{"compound": "chlorine-terminated silicon (111) surface with one Cl on each topmost atom", "system": "recoil ejection of SiCl from the surface, kick 25° from the outward normal at a random open azimuth to the group SiCl as a whole, which has 3 Si-Si bonds to the surface and whose Si lies 2.06 Å below the highest atom, 1.15 nm² cell at 0 K, one trajectory after a recoil of 9.819 eV", "method": "r2SCAN molecular dynamics", "instantaneous restoring force experienced by the SiCl moiety at time 11.27 fs [eV/Å]": 3.17, "instantaneous restoring force experienced by the SiCl moiety at time 21.69 fs [eV/Å]": 4.06, "instantaneous restoring force experienced by the SiCl moiety at time 37.35 fs [eV/Å]": 2.41, "instantaneous restoring force experienced by the SiCl moiety at time 54.16 fs [eV/Å]": 1.13, "instantaneous restoring force experienced by the SiCl moiety at time 71.31 fs [eV/Å]": 0.68, "instantaneous restoring force experienced by the SiCl moiety at time 92.53 fs [eV/Å]": 0.94}